formula & space group & system & theory & remark & result \\
\hline
bare WC(0001), ending in W & - & ordered monolayer of the carboxylic acid C5H10O2 (R-COOH → RCOO* + ½ H2, R = butyl) & rev-vdW-DF2 & this kind of calculation missed its lab check; at one density or more, a carboxylate has bent over, and binds through its carbon too & grafting density σ with minimum energy per molecule (σ = 3.9, 4.55 or 5.47) 5.47 molecules/nm² \\
reaction Ru(acac)2(CO)2* → Ru(acac)2(CO)* + CO* on Al-terminated RuAl(100) precovered with 1.9 CH3CH(CH2)CH3 per nm² & - & 1.61 nm² cell, acac: acetylacetonate & r2SCAN+rVV10//rev-vdW-DF2 & the same calculation in rev-vdW-DF2 missed its lab check on clean surfaces' barriers; it binds differently on the clean surface & transition-state energy relative to that on the clean surface, both referenced to the gas phase -1.57 eV \\
perovskite phase of KNbO₃ & - & (111) film at -2% biaxial strain, space group R3m, pseudocubic axes a ≤ b ≤ c, single domain at 0 K and fixed strain & LDA & the same calculation in r2SCAN+rVV10 missed its lab check; seems to include a switch that may be irreversible; the cell is polar, so this may be a frozen ferroelectric's response; r2SCAN+rVV10 missed a lab check of how strain shifts anatase's soft mode & polarisation response to a 1 MV/cm field normal to the film, in the more polarisable sense 61.82 μC cm⁻²; out-of-plane energy storage density at 1 MV/cm (softer polarity) 2.67 J/cm³ \\
B_Si defect near the polar-face SiO₂/4H-SiC interface & - & 1.5 Å into the amorphous SiO2 from interface 2, the C face, (000-1), of 4H-SiC against SiO2, at a site bonded to 1 C + 3 O & HSE06 & one site in one model & net spin magnetic moment in charge state 0 1 μB; distance from the B atom to its nearest bonded neighbor, O, in the 0 charge state 1.362 Å; IAO charge of the B atom, charge state 0 0.68 e; largest atomic Hirshfeld spin population, on C, charge state 0 0.56 μB \\
antipolar orthorhombic (Pbca) ZrO₂ co-doped with 3.12 cat.% Ba and 3.12 cat.% Mo & - & stress-free, one quasi-random Zr30BaMoO64 cell & r2SCAN+rVV10 & not checked against measurements & energy relative to the polar o-phase (Pca2_1) -17.5 meV per formula unit \\
amorphous SiO2 with 1.4 free OH per nm² & - & etch step (*O)Si(OH)3 + H2O(g) → *OH + Si(OH)4(g) (H2O breaking the last Si-O back bond; once the site has reacted with 2 H2O), at the Si that starts bonded to O at 1.61, O at 1.63, O at 1.63 and O at 1.63 Å, whose 1.63 Å bond breaks, 1.45 nm² cell & HSE06-D3(BJ)//r2SCAN+rVV10 with a CCSD(T) cluster correction & not checked against measurements; one patch of a glass that a learned potential made; one site of one small amorphous model; the reference surface relaxed to a lower form; the surface is metastable, as it has a lower form & energy change on adsorption of the intact reactant (negative if bound) -0.65 eV; overall reaction energy (isolated reactants to isolated products) 0.97 eV; final-state energy relative to the separated reactants (products still adsorbed) -0.14 eV; desorption energy E_des of the volatile product 1.11 eV \\
reaction AlH(CH₃)₂* → AlH(CH₃)* + CH₃* on Al/Ir-terminated IrAl(110) precovered with 7.8 Cl per nm² & - & 1.02 nm² cell & harmonic transition-state theory on r2SCAN+rVV10//rev-vdW-DF2 & the same calculation in rev-vdW-DF2 missed its lab check on clean surfaces' barriers; an adsorbed state may be short-lived; it may split as it lands; the saddle has no imaginary mode on a rigid slab; the surface itself rearranges; the layer rearranges into a higher form than its reference, and a lower one may exist; the barrier may be too low, as DFT didn't follow the whole path & log10 of the forward rate constant in s⁻¹ at 200 °C 7.6; log10 of the forward rate constant in s⁻¹ at 300 °C 8.4; log10 of the forward rate constant in s⁻¹ at 400 °C 8.9 \\
reaction Hf(CH3O)(MeCp)2(CH3)(NH)* + H* → Hf(CH3O)(MeCp)2(NH)* + CH4* on Hf/N-terminated HfN(100) & - & - & r2SCAN+rVV10//rev-vdW-DF2 & this method puts whole depositions too far uphill & reaction energy relative to isolated adsorbed species, without coadsorbate interactions -0.60 eV \\
corundum (Al₂O₃) & - & complex of calcium replacing aluminum and a copper interstitial, charge -1, spin 1/2, about C3 symmetry, nucleus: O with 4 Al at 1.80 to 2.00 Å, 4.42 Å from the atom with the most spin, mean of 3 alike & DD-PBE0 on HSE06 geometries & this charge is never the stable one; the sign means little, as η is near 1 & CQ(¹⁷O) -2.20 MHz \\
gas-phase proton-transfer reaction HfCl₄ + CH₃SH → Hf(CH₃S)Cl₃ + HCl & - & - & ωB97X-D3(BJ) & - & d(Hf-Cl) for the reacting bond of reactant 1 2.31 Å; Hf–Cl Mayer bond order in the first reactant (reacting bond) 1.17; Hirshfeld charge of Hf in the first reactant 0.66 e; separation between the H and S atoms of the second reactant's reacting bond 1.34 Å; H-S Mayer BO (reacting bond, reactant 2) 0.98 \\
precursor complex for gas-phase protolysis, ZnCl₂ + (CH₃)₂NNH₂ → Zn(CH₃N(CH₃)NH)Cl + HCl & - & singlet & r2SCAN-D4//ωB97X-D3(BJ) & not checked against measurements & relative enthalpy at 298 K (vs. separated reactants) -112.4 kJ mol⁻¹ \\
a-InGaZnO₄ (cooling rate 3 K/ps) & - & nearest metal to an H on metal at an O vacancy holding one H (charge -1; with two electrons trapped on metals) & HSE06 on r2SCAN geometries & such values missed their lab check, which had only other elements; a learned potential made the glass; some sites may ionize in a larger cell; most sites are probably less stable than at charge +1 & mean abs(C_Q) of ¹¹⁵In over 6 sites where the atom is In 293 MHz; lower end of the range of ¹¹⁵In C_Q magnitudes at 6 indium sites 174 MHz; ¹¹⁵In nuclear quadrupole coupling constant C_Q (absolute value, maximum over 6 indium sites) 371 MHz; 1σ dispersion in the magnitude of C_Q (e²qQ/h) for ¹¹⁵In over 6 indium sites 71 MHz \\
Zn(C₂H₅)₂* → Zn(C₂H₅)* + C₂H₅* on Ru(0001) precovered with 15.7 Zn atoms/nm² & - & 1.02 nm² cell & harmonic transition-state theory on optB88-vdW//rev-vdW-DF2 & the same calculation in rev-vdW-DF2 missed its lab check on clean surfaces' barriers; may be too fast, as any rise to the separated fragments isn't counted & log10 of the forward rate constant in s⁻¹ at 200 °C 10.2; log10 of the forward rate constant in s⁻¹ at 300 °C 10.5; log10 of the forward rate constant in s⁻¹ at 400 °C 10.7; log10 of the reaction probability per gas-surface collision at 300 °C -0.8 \\
perovskite-type BaTiO₃/BaSnO₃ superlattice with (111) interfaces & - & 1 and 1 cation planes in turn, stress-free, space group Fm-3m, pseudocubic axes a ≤ b ≤ c & GGA-PBEsol & not checked against measurements & a-axis length 4.045 Å; b-axis lattice constant 4.045 Å; c-axis length 4.045 Å; V per formula unit 66.18 Å3; average bond angle at the anions bridging octahedra 180.0 ° \\
monoclinic HfO2 & P21/c & N on O's site next to N on O's site, on the O site with 3 Hf neighbours at a mean 2.08 Å and the O site with 3 Hf neighbours at a mean 2.08 Å, net spin 0 μB at charge 0 and 1 μB at charge -1, in a metastable form at charge -1 & DD-r2SCAN & it has rearranged away from the named sites; one charge is never the lowest (negative U); the host also self-traps holes; such values missed their lab check & Eem for hole capture at q = -1 (vertical, if radiative) 4.08 eV; vertical excitation energy from the VBM to the defect level, initial charge state 0 6.58 eV \\
SnF₄(001) facet & - & reaction Sn* + DME(g) → Sn(DME)* (DME = 1,2-dimethoxyethane) at a top Sn atom (originally bonded to 6 F), 1.65 nm² cell & ωB97M-V//r2SCAN+rVV10 & not checked against measurements & energy change on ligand uptake -1.30 eV \\
aqueous-phase oxidation of SiF-Si at its Si-Si bond (corner site, H-passivated Si10 cluster, (111) model) by H₂O₂ with HCl & - & 3 further explicit waters, etchant at 1 mol/L, its parts already together, multistep oxidation & ωB97M-V/SMD//B3LYP-D4 & this method missed its lab check & Δ‡G at 25 °C (greatest increase from the reactants or any preceding local minimum) 100.0 kJ mol⁻¹; log10 k (Eyring, per bond, k in s⁻¹, 25 °C, 1 M preassociated etchant) -4.7 \\
Br-modified Si(100) (6.8 Br atoms/nm² added to the clean p(2×2) buckled-dimer surface) & - & recoil ejection of SiBr from the surface, kick along the outward normal to the group SiBr as a whole, which has 3 Si-Si bonds to the surface and whose Si lies 2.10 Å below the highest atom, 1.18 nm² cell at 0 K, one trajectory after a recoil of 16.57 eV & r2SCAN molecular dynamics & - & PE gain (t = 9.59 fs) 0.91 eV; PE gain (t = 19.66 fs) 2.68 eV; PE gain (t = 30.09 fs) 4.41 eV; PE gain (t = 42.84 fs) 5.60 eV; PE gain (t = 54.34 fs) 6.49 eV; PE gain (t = 66.46 fs) 7.48 eV \\
5-layer stack of H-MoTe2 in AbA CaC AbA BcB CaC stacking & - & sites lettered from the bottom, anions in capitals & r2SCAN+rVV10 & not checked against measurements & difference in mean electrostatic potential at the atomic sites (layer 2 minus layer 1, counted from the bottom) 55.6 mV; transferred electron density Δn from layer 1 (lower) to layer 2 (upper) -1.66 ×10¹² cm⁻²; difference in mean electrostatic potential at the atomic sites (layer 3 minus layer 2, counted from the bottom) -51.3 mV; transferred electron density Δn from layer 2 (lower) to layer 3 (upper) 1.60 ×10¹² cm⁻²; difference in mean electrostatic potential at the atomic sites (layer 4 minus layer 3, counted from the bottom) -54.3 mV; transferred electron density Δn from layer 3 (lower) to layer 4 (upper) 1.59 ×10¹² cm⁻² \\
FE Hf₀.₅Zr₀.₅O₂(111) (Pca2_1) between (111)-oriented rhodium plates with no voltage across them & - & 6 cation planes thick, ordered alloy, fcc Rh strained to fit the film, abrupt single-domain model, polarization counted from cubic fluorite, with 1 O added for each outermost cation at its top interface, polarized away from the top interface & r2SCAN+rVV10 & not checked against measurements & fraction of the bulk out-of-plane polarization retained at the center of the film 70 % \\
anatase TiO₂(001) surface hydroxylated with 4.7 singly coordinated (terminal) OH per nm² & - & reaction O-Ti(OiPr)3* → O-Ti(OH)(OiPr)2* + MeCH=CH2 (alkene elimination; following O-H* + Ti(OiPr)4 → O-Ti(OiPr)3* + iPrOH; the grafted Ti is bonded to one O and one OH of the surface), 1.28 nm² cell & r2SCAN+rVV10 & not checked against measurements; the forward barrier counts from a state in which a bond has already changed & activation energy referenced to an intermediate 1.86 eV; backward barrier from the adsorbed products 0.95 eV \\
zircon-type HfSiO₄ & - & complex of silicon on the hafnium site and silicon on the hafnium site, charge +1, spin 1/2, about C1 symmetry, nucleus: Si with 4 O at 1.61 to 1.70 Å, 1.7 Å from the atom with the most spin & DD-PBE0 on HSE06 geometries & - & net spin within the atom's Voronoi cell -0.004 electrons \\
Zn₂SnO₄ (P₄₁₂₂) with 25% Mo substitution for Sn (3.1×10²¹ cm⁻³) & - & periodic array of neutral dopants, at the undoped r2SCAN lattice, no spin-orbit coupling & LAK on r2SCAN geometries & not checked against measurements & VBM energy of the doped crystal relative to the pristine VBM, after alignment at the host cores -0.020 eV; retained spectral weight at the valence band maximum (VBM) 94 %; Mo character at the top of the valence band 0.5 %; exchange splitting of the valence band maximum (minority minus majority spin) 0.028 eV; EC(doped) − EC(undoped) with the host cores aligned 0.276 eV; band-unfolding weight of the CBM state 63 % \\
a-In-Ga-O (cation ratio In:Ga = 1:1) & - & Ga atom (bonded to 4 O at 1.80 to 1.85 Å), defect-free, quenched sample 6 & r2SCAN with semicore states & such values missed their lab check; a learned potential made the glass; the sign means little, as η is near 1 & nuclear quadrupole coupling constant C_Q of ⁷¹Ga 10.8 MHz \\
clean Pd(111) single-crystal surface & - & ordered monolayer of the carboxylic acid C9H18O2 (R-COOH → RCOO* + ½ H2, R = octyl), 5.09 molecules per nm², 1 per cell & rev-vdW-DF2 & this kind of calculation missed its lab check; r2SCAN+rVV10's magnetism here may be an artefact; such changes were mostly too negative & work function difference (coated minus uncoated) -1.39 eV \\
Pca2₁ ZrO₂ with 6.25% Ga on cation sites, compensated by vacancies on 1.56% of O sites & - & (001) film at 0% biaxial strain, one quasi-random Zr30Ga2O63 cell, uniform polarization reversal with oxygen crossing the cation planes, through Pbcm & GGA-PBEsol & the same calculation in r2SCAN+rVV10 missed its lab check; real films switch at far lower fields & forward-switching intrinsic Ec, from the steepest gradient of the energy–polarization path 15.1 MV/cm; intrinsic Ec from the steepest slope of the path (backward) 13.0 MV/cm \\
indium aluminum phosphide (InAlP₂) & P-4m2 & platinum replacing aluminum & HSE06 & - & shortest Pt–P separation, defect charge -2 2.36 Å; platinum displacement from the lattice site in the -2 charge state 0.01 Å \\
tetragonal SrTiO3 & I4/mcm & Mg on Ti's site next to interstitial H, charge 0, spin 1/2, about C1 symmetry, nucleus: Sr with 12 O at 2.61 to 2.92 Å, 2.81 Å from the atom with the most spin & r2SCAN on HSE06 geometries & this charge is never the stable one; some of the distortion may be the host's own & ⁸⁷Sr quadrupolar coupling constant CQ 15.5 MHz; net spin within the atom's Voronoi cell -0.002 electrons \\
zincblende BN & - & complex of oxygen replacing nitrogen and sulfur replacing nitrogen, charge +1, spin 1/2, about Cs symmetry, nucleus: S with 4 B at 1.70 to 1.79 Å, part of the defect, 1.7 Å from the atom with the most spin & HSE06 & this charge is never the stable one & ³³S nuclear quadrupole coupling constant -1.47 MHz; asymmetry parameter of the electric-field-gradient (EFG) tensor 0.05; net spin within the atom's Voronoi cell 0.060 electrons; spin-up minus spin-down s occupation in the atom's PAW sphere -0.003 electrons; integrated p spin density inside the atomic PAW sphere -0.017 electrons; integrated d spin density inside the atomic PAW sphere 0.061 electrons \\
titanium boride (TiB₂) & P6/mmm & decohesion between adjacent (10-10) planes, AlB2-type structure, cut between atomic planes 0.87 Å apart, with B outermost on one side and Ti on the other & r²SCAN & r2SCAN probably overstates the clean faces' magnetism & cohesive stress at a rigid separation of 0.15 Å 38.6 GPa; cohesive stress at a rigid separation of 0.3 Å 58.5 GPa; cohesive stress at a rigid separation of 0.45 Å 66.5 GPa; cohesive stress at a rigid separation of 0.53 Å 67.4 GPa; cohesive stress at a rigid separation of 0.6 Å 66.9 GPa; cohesive stress at a rigid separation of 0.8 Å 60.8 GPa \\
H_i defect in amorphous In-Sn-Zn oxide, cation ratio In:Sn:Zn = 1:1:1 & - & 150-atom sample no. 4, Fermi level at the conduction band minimum, against ½H2 & DD-PBE0 & a learned potential made the glass; not checked against measurements & E_f at the most stable site (q = +1) -1.15 eV; formation energy of the charge -1 defect at its most stable site, with only hydrides counted in the -1 state 0.81 eV; minimum E_form over sites (q = -1, hydroxyl next to 2 trapped electrons) -0.18 eV \\
the reaction BBr2* → BBr* + Br* on W(110) & - & - & harmonic transition-state theory on r2SCAN+rVV10//rev-vdW-DF2 & the same calculation in rev-vdW-DF2 missed its lab check on barriers & log10 of the forward rate constant in s⁻¹ at 200 °C 12.3; log10 of the forward rate constant in s⁻¹ at 300 °C 12.3; log10 of the forward rate constant in s⁻¹ at 400 °C 12.3; 300 °C reverse rate constant per site at unit coverages, log10(k/s⁻¹) 1.2 \\